Simulation summary

Within DFT-LDA, tetragonal Pt8Ti [#139] is found to have a density of states N(E) averaged over approximately EF ± 0.4 eV of 0.842 states/eV per atom.
monoclinic AlIn4P3SbAs [#8] was studied in MACE-MPA-0 (machine-learned potential), where its K0 equals 62 GPa.
delafossite CuYO2 [#166] was studied in r2SCAN meta-GGA, where its calculated largest energy gap near the Fermi level equals 2.962 eV and its calculated energy gap between occupied and unoccupied states equals 2.962 eV. When CuYO2 (phase not stated) is measured, the optical gap is 3.5 eV.
Within CAM-B3LYP, a substitutional As impurity at the O site (AsO) (next to 2 Sc and 1 Ta) in wolframite-type TaScO4 (1 in every 16 substituted) is found to have a calculated largest energy gap near the Fermi level of 4.591 eV, a calculated energy gap between occupied and unoccupied states of 4.591 eV, a total magnetization of the cell of 1 μ_B and a maximum local spin moment of 0.425 μ_B.